DFT results

Formula & Symmetry & Case & Functional & Calculated bandgap [eV] \\
\hline
LiH3O2 & C2/m & biaxial ε∥ = -1.5%, (001) plane & HSE06+D3 & 6.92 \\
Ni3AlSn2 & P4/mmm & under 2.5 GPa pressure & rSCAN & 0.00 \\
SnC & P63mc & +0.8% uniaxial strain along [11-20] & HSE06@PBE & 1.54 \\
Al2GaN2As & I4mm & - & DFT-PBEsol & 0.00 \\
MnTe2 & Cmce & biaxial ε∥ = -0.8%, (001) plane & hybrid DFT (HSE06) & 0.00 \\
RbKCuAs & P2_1/m & - & MS2 & 1.30 \\
MnIn2SnO6 & R3 & +1.5% biaxial strain in the (10-10) plane & hybrid DFT (HSE06) & 1.38 \\
CdPb2ZnO4 & Imm2 & at 2.5 GPa & TASK & 2.51 \\